Simulation summary

Fe$_{2}$CoZn (#123), Cr$_\text{Fe}$, 25% Cr / PBE / a 3.599 Å / lattice constant c 3.682 Å / ⟨d$_{NN}$⟩ (dopant site, 12-fold coordination) 2.564 Å
ordered MoS$_{0.25}$Se$_{1.75}$ (#156) / r2SCAN+D3(BJ) / a 3.287 Å / lattice constant c 25.84 Å
Mg$_{4}$CdCuO$_{6}$ (#10), N$_\text{O}$ (site 1 of 4), 16.7% N / LDA / a 5.235 Å / unit-cell parameter b 3.011 Å / lattice constant c 7.475 Å / ⟨d$_{NN}$⟩ (dopant site, 5-fold coordination) 2.136 Å / change in average atomic volume 0.613 %
GaAlSb2 (P3m1) / PBE / a 4.389 Å / lattice constant c 7.222 Å / crystal density 4.690 g/cm^3 / average nearest-neighbor distance ⟨d$_{NN}$⟩ 2.691 Å / minimum interatomic distance 2.690 Å